Computed values

Q: What does r²SCAN+rVV10 shifted to the HSE06 gap give for C18H24CuN2O12 (P-1, #2)?
A: The refractive index at 589 nm (at 48° from b) is 1.51, the refractive index at 589 nm (at 16° from c) is 1.76 and the refractive index at 589 nm (at 40° from a) is 2.02.

Q: What does DFT-HSE06 give for La2CuTe4 (P21, #4)?
A: The theoretical band gap is 0.00 eV.